[PET-MAD-S 1.6 (machine-learned potential)] ordered BaS0.25Se0.75 (Pmmm): Hill shear modulus = 25.29 GPa, Young's modulus E in the Hill approximation = 62.82 GPa, ν_H = 0.242
[SevenNet-0+D3(BJ) (machine-learned potential)] Ba4Zn3F14 (P-62m): Hill shear modulus = 23.48 GPa, Young's modulus E in the Hill approximation = 62.65 GPa, c11 = 93.36 GPa, c12 = 46.05 GPa, c13 = 49.03 GPa, c33 = 91.47 GPa
[PET-OMAD-S (machine-learned potential)] ordered CsK0.5Rb0.5TeSe2 (Cm): Hill shear modulus = 10.60 GPa, Young's modulus E in the Hill approximation = 26.52 GPa, max. Γ phonon freq. (computed cell) = 202.8 cm^-1, excess enthalpy over a mechanical mixture of Cm Cs2KRbTe6 and Cm Cs2KRbSe6 = -50.52 meV atom⁻¹, ν_H = 0.251, aggregate compressional wave velocity V_P = 2.622 km s⁻¹
[PET-OMat-S (machine-learned potential)] Co2Rh3PtNi2 (Cm): Hill shear modulus = 99.00 GPa, Young's modulus E in the Hill approximation = 241.7 GPa, max. Γ phonon freq. (computed cell) = 260.0 cm^-1, excess enthalpy over a mechanical mixture of Cm Co5PtNi2 and Cm Rh5PtNi2 = 12.28 meV atom⁻¹, ν_H = 0.221, aggregate compressional wave velocity V_P = 4.795 km s⁻¹
[SevenNet-l3i5 (machine-learned potential)] Sr3AlO (Pm-3m): Hill shear modulus = 21.17 GPa, Young's modulus E in the Hill approximation = 53.69 GPa, c11 = 67.11 GPa, c12 = 24.38 GPa, c44 = 21.04 GPa, ν_H = 0.268
[LDA] ordered Sr0.75Ca0.25O (Pm-3m): Hill shear modulus = 67.56 GPa, Young's modulus E in the Hill approximation = 167.8 GPa, c11 = 217.7 GPa, c12 = 53.95 GPa, c44 = 59.42 GPa, ν_H = 0.242
[PET-MAD-S 1.6 (machine-learned potential)] TiTa2Mo (Immm): Hill shear modulus = 59.95 GPa, Young's modulus E in the Hill approximation = 159.5 GPa, ν_H = 0.330, aggregate compressional wave velocity V_P = 4.420 km s⁻¹, isotropic aggregate V_S = 2.225 km s⁻¹, elastic Debye temperature θ_D = 287.0 K
[PET-OMat-S (machine-learned potential)] ordered Hf0.25Zr0.75RuCo4 (P-43m): Hill shear modulus = 68.56 GPa, Young's modulus E in the Hill approximation = 183.3 GPa, max. Γ phonon freq. (computed cell) = 344.7 cm^-1, excess enthalpy over a mechanical mixture of F-43m ZrRuCo4 and F-43m HfRuCo4 = -0.156 meV atom⁻¹, ν_H = 0.337, aggregate compressional wave velocity V_P = 5.385 km s⁻¹
[PET-OMAD-S (machine-learned potential)] IrIn3 (Cmcm): Hill shear modulus = 36.94 GPa, Young's modulus E in the Hill approximation = 98.36 GPa, ν_H = 0.331, aggregate compressional wave velocity V_P = 3.668 km s⁻¹, isotropic aggregate V_S = 1.842 km s⁻¹, elastic Debye temperature θ_D = 224.9 K
[PBEsol] LiAuH2 (R-3m): Hill shear modulus = 22.16 GPa, Young's modulus E in the Hill approximation = 56.68 GPa, c11 = 65.52 GPa, c12 = 30.15 GPa, c13 = 23.02 GPa, c33 = 106.0 GPa
[MACE-MPA-0 (machine-learned potential)] PdCu3Ag5 (Imm2): Hill shear modulus = 33.71 GPa, Young's modulus E in the Hill approximation = 91.17 GPa, max. Γ phonon freq. (computed cell) = 175.2 cm^-1, excess enthalpy over a mechanical mixture of I4/mmm PdCu8 and I4/mmm PdAg8 = 75.36 meV atom⁻¹, ν_H = 0.352, aggregate compressional wave velocity V_P = 3.887 km s⁻¹
[PET-OMAD-S (machine-learned potential)] Ag2HgGeTeS3 (P1): Hill shear modulus = 12.99 GPa, Young's modulus E in the Hill approximation = 33.99 GPa, max. Γ phonon freq. (computed cell) = 342.5 cm^-1, excess enthalpy over a mechanical mixture of I-4 Ag2HgGeTe4 and I-4 Ag2HgGeS4 = 14.91 meV atom⁻¹, ν_H = 0.308, aggregate compressional wave velocity V_P = 2.774 km s⁻¹
[PET-MAD-S 1.6 (machine-learned potential)] AgPdAuSn4 (P2/m): Hill shear modulus = 19.66 GPa, Young's modulus E in the Hill approximation = 54.05 GPa, max. Γ phonon freq. (computed cell) = 175.6 cm^-1, excess enthalpy over a mechanical mixture of R-3m Pd2AuSn4 and R-3m Ag2AuSn4 = 5.801 meV atom⁻¹, ν_H = 0.375, aggregate compressional wave velocity V_P = 3.273 km s⁻¹
[SevenNet-0 (machine-learned potential)] Cu3AgO4 (Fmmm): Hill shear modulus = 18.07 GPa, Young's modulus E in the Hill approximation = 51.77 GPa, max. Γ phonon freq. (computed cell) = 451.3 cm^-1, excess enthalpy over a mechanical mixture of P42/mmc AgO and P42/mmc CuO = -4.672 meV atom⁻¹, ν_H = 0.433, aggregate compressional wave velocity V_P = 4.950 km s⁻¹
[MACE-MPA-0 (machine-learned potential)] ordered SrAs2.5P0.5 (Cm): Hill shear modulus = 23.44 GPa, Young's modulus E in the Hill approximation = 59.90 GPa, max. Γ phonon freq. (computed cell) = 263.4 cm^-1, excess enthalpy over a mechanical mixture of C2/m SrP3 and C2/m SrAs3 = 9.241 meV atom⁻¹, ν_H = 0.278, aggregate compressional wave velocity V_P = 3.972 km s⁻¹
[SG4] Ba4GeTeIBr (P2/m): Hill shear modulus = 12.64 GPa, Young's modulus E in the Hill approximation = 31.63 GPa, excess enthalpy over a mechanical mixture of P2/m Ba4GeTeI2 and P2/m Ba4GeTeBr2 = -6.713 meV atom⁻¹, ν_H = 0.252, aggregate compressional wave velocity V_P = 2.789 km s⁻¹, isotropic aggregate V_S = 1.607 km s⁻¹